We ran r2SCAN on C1 Cu1 Sc2 (P4/nmm, tetragonal) and found that its ΔHf is -0.41 eV/atom.
We ran r2SCAN on Au1 Co3 Ni2 Te2 (P3m1, trigonal) and found that its ΔHf is 0.06 eV/atom.
We ran r2SCAN on B36 Cd2 Hf6 Hg4 Sc15 (C2/m, monoclinic) and found that its ΔHf is -0.86 eV/atom.
We ran r²SCAN+U+rVV10 on Cs2La2Ti3O10 (I4/mmm) and found that its ΔHf is -3.32 eV/atom.